* layered hexagonal (held flat) AlN with Ca on 16.7% of the cation sites and Si on 16.7% of the cation sites, clamped to the wurtzite phase's (0001) plane at +1% biaxial strain, one quasi-random Al32Ca8Si8N48 cell: DFT (r2SCAN) (remark: not checked against measurements) energy relative to the wurtzite film 429.1 meV per formula unit
* Mo(110) with 0.5 ML O in threefold hollows, (2×1), one impact of a neutral 15 eV Ar atom, normal incidence, aim point 0.1 Å from the highest-lying Mo, line–atom distances 1.77 Å (O, 1.1 Å above top) and 1.78 Å (O, 1.1 Å above top), 0 K slab: r²SCAN molecular dynamics (remark: not checked against measurements; one trajectory, not a mean) final number of broken substrate bonds 0.00
* silicon, pair made of a substitutional tellurium impurity and a substitutional antimony impurity, charge 0, spin 1/2, about C3v symmetry, nucleus: Si with 4 Si at 2.36 Å, 4.48 Å from the atom with the most spin, mean of 3 alike: DD-PBE0 on HSE06 geometries (remark: the cell is far too small for this state; the isotropic part lacks core polarization) isotropic HFCC of ²⁹Si -15.7 MHz, A_dip(²⁹Si) (A∥ = A_iso + 2A_dip) -0.12 MHz
* ScAl (Pm-3m), free-standing 1.18 nm thick (100) film, 7 atomic layers, both faces Al-terminated, 300 K, current along [010]: DFT (r2SCAN) (remark: not checked against measurements) ballistic-limit G/W 5.38 G₀/nm, ballistic conductance per unit cross-sectional area 0.353 ×10¹⁵ S/m², bulk-normalized ballistic conductance per area 0.931, conductivity ratio σ/σ_bulk assuming equal, constant relaxation times 1.05